Simulation summary

formula; case; method; remark; ΔE‡ relative to the adsorbed reactants [eV]; energy of the transition state with respect to the infinitely separated reactants [eV]; activation energy of the reverse reaction starting from the adsorbed products [eV]
OH-terminated SiO2(101) (α-cristobalite, single silanols, 4.9 OH nm⁻²); etch step (*CH2)SiF(CH3)2 + HF(g) + H2O(g) → *CH3 + H2O(g) + SiF2(CH3)2(g) (HF breaking the last Si-C back bond, with H2O as the proton's relay), periodic slab with a lateral area of 1.63 nm²; r2SCAN+rVV10; this method missed its lab check on barriers; 1.90; 0.55; 2.77
Ge(111), with one H on each top Ge atom; etch step (*Ge)GeF3 + HF(g) → *GeH + GeF4(g) (HF breaking the last Ge-Ge back bond), 1.25 nm² cell; RPBE//r2SCAN+rVV10; r2SCAN+rVV10 missed its lab check on barriers; 2.12; 2.04; 1.45